compound  space group  functional  average distance d_avg from Si to the 12 nearest atoms [angstrom]  average distance d_avg from Pb to the 12 nearest atoms [angstrom]
PbTi10Si  C2/m  r²SCAN  2.899  2.938